* amorphous In-Ga-Zn oxide (In:Ga:Zn = 1:1:2), O atom (bonded to 1 Ga and 2 Zn; to 1 In, 1 Ga and 2 Zn without the defect; 3.27 Å from the defect) at an O vacancy (charge +2; the missing O was bonded to 1 In, 1 Ga and 2 Zn; nearest metals Zn at 2.4 Å, In at 2.4 Å, Zn at 2.6 Å, Ga at 2.8 Å and Ga at 3.6 Å): r²SCAN (remark: such values missed their lab check; a learned potential made the glass; includes a lasting rearrangement of the glass; the sign means little, as η is near 1) ¹⁷O C_Q 4.54 MHz, η (EFG) 0.92
* amorphous WO3 surface bearing 4.1 OH groups per square nanometer, a model of the native oxide on W metal, MoCl5 adsorbed on a full inhibitor layer of bis(dimethylamino)dimethylsilane (bound by SiMe2(NMe2)2 + 2 H* → SiC4H13N* + C2H7N; 2.0 per nm²), cell footprint 1.46 nm²: r2SCAN+rVV10 (remark: not checked against measurements; one patch of a glass that a learned potential made; other bonds change too) ΔE_ads for the molecularly adsorbed state (negative = stable) -0.68 eV
* reaction Ta(HN(CH3)2)(N(CH3)2)2N* → Ta(N(CH3)2)2N* + HN(CH3)2* on N-terminated ε-TaN(10-11): harmonic transition-state theory on RPBE//rev-vdW-DF2 log₁₀ of the forward rate constant k_f (s⁻¹) at 200 °C 10.5, log₁₀ of the forward rate constant k_f (s⁻¹) at 300 °C 11.2, log₁₀ of the forward rate constant k_f (s⁻¹) at 400 °C 11.7, log10 of the backward rate constant in site⁻¹ s⁻¹ at 300 °C and unit coverages -0.7
* an isolated pair of neutral Ne and Ca atoms, lowest electronic state found, spin-unrestricted: scalar-relativistic r2SCAN difference between the numbers of majority- and minority-spin electrons at 2.8 Å 0.00, difference between the numbers of majority- and minority-spin electrons at 3 Å 0.00, difference between the numbers of majority- and minority-spin electrons at 3.25 Å 0.00, difference between the numbers of majority- and minority-spin electrons at 3.5 Å 0.00
* gas-phase dissociative electron attachment e⁻ + InMe(OSiMe3) → InMe⁻ + OSiMe3: PBE0-D3(BJ)//ωB97X-D3(BJ) (remark: not checked against measurements) thermodynamic threshold (T = 0 K) 2.38 eV
* bare Co(0001), Cl atom (bonded to 3 Co of the surface; one of 2 alike) of reacted MoOCl4 (split into Cl2MoO (on Co) and 2 × Cl (on Co)), coverage 1.19 per nm²: RPBE ΔSCF on r2SCAN+rVV10 geometries (remark: its lab check passed, but had no case like this; other products may be lower) Cl 2p3/2 binding energy (referenced to the Fermi level, calibrated to one measured line) 198.60 eV
* amorphous In-Ga-Zn-O (In:Ga:Zn = 10:1:1), O atom (bonded to 4 In; 3.11 Å from the defect) at an O vacancy holding one H (charge +1; as H on metal; the missing O was bonded to 3 In; nearest metals In at 2.1 Å, In at 2.2 Å, In at 2.3 Å, In at 3.5 Å and In at 3.8 Å): HSE06 on r2SCAN geometries (remark: such values missed their lab check; a learned potential made the glass) ¹⁷O C_Q 1.33 MHz
* monoclinic HfO2 (space group P21/c), Ru_{i}, M_tot = 0 μ_B at q = 0, M_tot = 1 μ_B at q = -1, metastable state at q = -1: HISS (remark: one charge is never the lowest (negative U); such values missed their lab check) relaxation energy in charge state 0, from the equilibrium geometry of charge state -1 0.63 eV, HR factor, q = 0, starting at the q = -1 geometry 15, effective phonon energy ħΩ in charge state 0, along the 0/-1 configuration coordinate 30 meV, relaxation energy in charge state -1, from the equilibrium geometry of charge state 0 0.55 eV, HR factor, q = -1, starting at the q = 0 geometry 13, effective phonon energy ħΩ in charge state -1, along the 0/-1 configuration coordinate 28 meV
* AB-type thermal ALD process (A = Ir(Me-amd)(CO)2, B = SiH3CH3) for IrSi on Si-terminated IrSi(011) in the b < a < c setting, doses: 10 Pa for 2 s then 100 Pa for 10 s, with 5 s purges, Me-amd: N,N'-dimethylacetamidinate: a mean-field microkinetic model on optB88-vdW//rev-vdW-DF2 (worse than guessing on published processes) (remark: this model missed its lab check; growth from the precursor alone may be false; the precursor already loosens a ligand as it lands; the model has no sink for the precursor's carbon, so any that stays limits growth; unlimited, CVD-like growth from an endless supply of gas, off the film's composition, with solid C favoured) net Ir deposition per ALD cycle at 400 °C 13000 atoms/nm², net Si deposition per ALD cycle at 400 °C 4000 atoms/nm²
* porous organosilicate glass (SiCOH) with two methyl groups to three Si (modelled as Si27C18O45H54), reaction Si-CH3 + HCl → Si-Cl + CH4 of one molecule with one Si-CH3 bond, lowest found in a search over such bonds: PBE0-D3(BJ) on r2SCAN+rVV10 geometries (remark: the same calculation in r2SCAN+rVV10 missed its lab check on reaction energies; the glass is a bond-switching model) reaction energy ΔE (from the isolated molecule and bare glass, byproduct released as gas, negative if favorable) -1.05 eV
* amorphous In-Ga-Zn-O (In:Ga:Zn = 2:1:1), O atom (bonded to 2 In and 2 Zn; 3.43 Å from the defect) at an O vacancy (charge 0; the missing O was bonded to 2 Ga and 1 Zn; nearest metals Zn at 1.5 Å, Ga at 1.6 Å, Ga at 2.3 Å, Ga at 2.5 Å and Ga at 3.4 Å): HSE06 on r2SCAN geometries (remark: such values missed their lab check; a learned potential made the glass) ¹⁷O C_Q 1.36 MHz
* Zr5Pt3 (space group P63/mcm), r2SCAN structure: PBEsol + Boltzmann transport with a constant relaxation time (remark: the same calculation in r2SCAN missed its lab check on Hall coefficients for a constant mean free path; may not be converged; so anisotropic that a polycrystal's value can lie far from the mean) ordinary R_H (B ∥ a, B → 0, 295 K) -0.197 ×10⁻¹⁰ m³/C, weak-field ordinary Hall constant at 295 K for a c-axis field (positive if hole-like) 7.37 ×10⁻¹⁰ m³/C, direction-averaged initial slope dρ_H/dB of the ordinary Hall resistivity at 295 K (negative if electron-like) 2.33 ×10⁻¹⁰ m³/C
* structurally rearranged NH2- and NH-functionalized amorphous Si3N4 with chlorine in place of 2.6 NH2 groups per square nanometer, reaction NH2(surface) + 1/2 Cl2(g) → Cl(surface) + 1/2 N2(g) + H2(g), simulation cell with a 1.16 nm² cross-section parallel to the surface: HSE06//r2SCAN+rVV10 (remark: not checked against measurements; its edge-sharing tetrahedra may be unusually reactive; one patch of a glass that a learned potential made) average reaction energy from zero to this coverage -0.29 eV
* elementary step CH2C* + * → CH2* + C* on Mo(110): RPBE//rev-vdW-DF2 transition-state energy relative to the adsorbed reactant 1.22 eV
* amorphous In-Ga oxide (In:Ga = 1:1), In atom (neighbours O at 2.04, 2.06, 2.13, 2.18 and 2.27 Å; nearest metal Ga at 3.01 Å; 5.11 Å from the defect) at an O vacancy (charge +1; the missing O was bonded to 2 In and 1 Ga; nearest metals In at 2.0 Å, Ga at 3.1 Å, In at 3.1 Å, Ga at 3.2 Å and Ga at 3.2 Å): HSE06 on r2SCAN geometries (remark: not checked against measurements; a learned potential made the glass; this method's Ga and In couplings were 30 to 70% too small in two measured radicals; the isotropic part lacks core polarization; this form is never the stable one in HSE06) isotropic part of the ¹¹⁵In hyperfine tensor 113 MHz, ¹¹⁵In hyperfine coupling tensor principal component (smallest in magnitude) 110 MHz, middle eigenvalue of the In-115 hyperfine matrix (ordered by magnitude) 110 MHz, largest-magnitude principal value of the ¹¹⁵In hyperfine tensor 120 MHz
* BCC W asymmetric tilt GB (Σ3, GB planes (33-2)/(-1 -1 14), tilt axis [1-10]): GGA-PBEsol (remark: not checked against measurements) separation energy 6.65 J/m^2
* (111) face of TiN with NH filling all positions of the missing next nitrogen layer, C atom (in C3H9Si; bonded to 3 H and Si; one of 3 alike) of the adsorbed product of the step N-H* + SiMe3(NMe2) → N-SiMe3* + HNMe2, coverage 1.08 × 10¹⁴ cm⁻²: PBEsol ΔSCF on r2SCAN+rVV10 geometries (remark: not checked against measurements; an idealized termination; the product may have lower forms; the hole is probably overscreened in this small cell) C 1s BE shift from C attached to 3 H and one Si in TMSDMA vapor, after addition of the adsorbate-free substrate's work function -2.25 eV
* H interstitial in amorphous In-Ga-Zn-O (In:Ga:Zn = 1:2:1), S4 (171-atom structural model): DD-PBE0 (remark: a learned potential made the glass; not checked against measurements) level depth E_C − ε(+1/-1) with each charge at its own most stable site (charge -1 limited to the hydride form) -0.46 eV, E_c − E(+1/-1), lowest-energy site for each charge state -0.26 eV
* hydroxylated monoclinic ZrO2(-111), with 4.5 bridging OH per nm², Br atom (bonded to Zr of the surface; accepting 2 H bonds from O) of reacted HBr (split into Br (on Zr) and H (on O)), coverage 0.75 per nm²: HSE06 ΔSCF on r2SCAN+rVV10 geometries (remark: its lab check passed, but had no case like this; other products may be lower) Br 3d5/2 core ionization energy (relative to the vacuum level of the surface with no adsorbate, calibrated using one experimental peak) 73.23 eV
* a shorted capacitor of tetragonal (P4mm) KNbO3 (001) between Ir(001) electrodes, 17 cation planes thick, ending in KO, fcc Ir strained to fit the film, abrupt single-domain model: RPBE on r2SCAN+rVV10 geometries (remark: not checked against measurements; carriers spilled into the film in r2SCAN+rVV10, so barriers and fields reflect a pinned band edge, not the interface) electric field across the film thickness (negative when opposing the polarisation) -1.5 MV/cm
* threefold-coordinated As with a dangling bond, bonded to one As, one Ga and one In, near the interface of Al2O3 on the As-terminated In0.5Ga0.5As(001) surface, 1.4 Å into the In0.5Ga0.5As from interface 2, the lower As-terminated (001) face of In0.5Ga0.5As against Al2O3, total charge -1, reaction: As-H + H in a bond of the channel → bare As + H2: HSE (remark: one path at one site in one model; the bonds that change differ from those named; not checked against measurements) energy of the initial state relative to the neutral dangling bond alone, H2 in the gas and an electron at the conduction edge of In0.5Ga0.5As -0.35 eV, energy of the transition state relative to the neutral dangling bond alone, H2 in the gas and an electron at the conduction edge of In0.5Ga0.5As 1.01 eV, energy of the final state relative to the neutral dangling bond alone, H2 in the gas and an electron at the conduction edge of In0.5Ga0.5As -0.26 eV
* the reaction CH3CHC* → CH2CHC* + H* on Ni/Si-terminated NiSi(111): optB88-vdW//rev-vdW-DF2 (remark: the same calculation in rev-vdW-DF2 missed its lab check) transition-state energy relative to the adsorbed reactant 1.23 eV
* second intermediate in the aqueous cleavage of the Ge-Ge bond of Ge(OH)3-GeH3 (a cluster model of germanium) by water, 3 further explicit waters, in pure water, associative path; at this point: with the bond broken and a new group on the center: ωB97M-V/SMD//B3LYP-D4 intrinsic atomic orbital partial charge on the central germanium atom 1.78 e, intrinsic atomic orbital (IAO) charge of the departing germanium -0.35 e
* bond scission in CH2NH2* yielding CH2NH* + H* on Si-terminated TiSi(210) (axes chosen so that b < c < a): rev-vdW-DF2 r(N···H) of the scissile bond in the transition structure 1.50 angstrom, transition-state imaginary-mode wavenumber with immobile slab atoms, sign dropped 1209 cm^-1, net atomic Bader charges summed over the adsorbate in the transition state -1.01 e, ZPE correction to the forward barrier -0.19 eV
* amorphous In-Ga-Zn oxide (In:Ga:Zn = 4:2:3), O atom (bonded to 1 In, 2 Ga and 1 Zn; 2.89 Å from the defect) at an O vacancy (charge 0; the missing O was bonded to 1 In, 1 Ga and 1 Zn; nearest metals Ga at 1.5 Å, Zn at 1.6 Å, In at 2.1 Å, In at 3.2 Å and In at 3.4 Å): LAK on r2SCAN geometries (remark: such values missed their lab check; a learned potential made the glass) ¹⁷O C_Q -2.01 MHz
* step in which adsorbed Al(C2H5)3 and adsorbed IrCl(CO)3 react to give adsorbed Al(C2H5)3Cl and adsorbed Ir(CO)3 on Al/Ir-terminated IrAl(110): harmonic transition-state theory on r2SCAN+rVV10//rev-vdW-DF2 (remark: the same calculation in rev-vdW-DF2 missed its lab check on barriers; a bond is so stretched that an adsorbate may be little more than its pieces; the barrier may be far too high, as the path may not begin at the reactant's lowest pose; no saddle was found on the path) log₁₀(k_1/s⁻¹), forward step, per site with θ = 1 for each adsorbed reactant, T = 200 °C 8.5, log₁₀(k_1/s⁻¹), forward step, per site with θ = 1 for each adsorbed reactant, T = 300 °C 9.3, log₁₀(k_1/s⁻¹), forward step, per site with θ = 1 for each adsorbed reactant, T = 400 °C 9.9, log10 of the backward rate constant in site⁻¹ s⁻¹ at 300 °C and unit coverages 6.4
* 4H-SiC (space group P63mc), interstitial W, in its lowest form at each charge: r²SCAN (remark: not checked against measurements) trap level E_t − E_v (0/+) 1.51 eV, pressure coefficient of the (+1/0) charge transition level with respect to the valence band edge -2 meV/GPa, pressure dependence of the (+1/0) level depth below E_C, d(E_C − E_T)/dP 5 meV/GPa
* gaseous SO2Cl2, name: sulfuryl chloride: r2SCAN-D4//ωB97X-D3(BJ) (remark: this method's mean absolute error is over its lab check's limit) electron affinity (adiabatic) 2.96 eV
* hexagonal Ta2AlC (space group P63/mmc), Cu_{Al}: PBEsol on r2SCAN geometries (remark: not checked against measurements) E_sol(Cu), μ_Cu = E_bulk(Cu), μ_Al = E_bulk(Al) 0.94 eV
* hydroxylated alpha-phase Al2O3 (0001) with 15.3 × 10¹⁴ bridging OH groups per cm², surface O atom (bonded to Al, and to Mo of the adsorbate; 0.6 Å above the adsorbate-free surface's top heavy atom) beside the adsorbed product of the step O-H* + MoCl5 → O-MoCl4* + HCl, coverage 0.73 × 10¹⁴ cm⁻²: HSE06 ΔSCF on r2SCAN+rVV10 geometries (remark: its lab check passed, but had no case like this; the product may have lower forms) O 1s core ionization energy (relative to the vacuum level of the surface with no adsorbate, calibrated using one experimental peak) 536.02 eV, O 1s binding energy shift relative to the substrate peak 1.86 eV
* the transition state of the gas-phase addition MoO2I2 + BH3 → MoH(O)(BH2O)I2, singlet path, step 2 of 2: ωB97X-D3(BJ) B-H bond length (bond that breaks during the reaction) 2.33 angstrom, Mayer bond order of the B–H bond broken in the reaction 0.04, r_Mo–H (bond formed during the reaction) 1.68 angstrom, Mayer bond order of the Mo–H bond formed in the reaction 0.87, r_B–O (bond formed during the reaction) 1.38 angstrom, Mayer bond order of the B–O bond formed in the reaction 1.06
* the transition state of the gas-phase protolysis WO2Cl2 + CH3OH → WO2(CH3O)Cl + HCl, singlet path: ωB97X-D3(BJ) abs(ν_imag) 643 cm^-1, Hirshfeld charge of the first reactant fragment -0.11 e